trigonal ordered PtTe0.5S1.5 (P-3m1, No. 164) was studied in rVV10, where its calculated band gap equals 0.0 eV.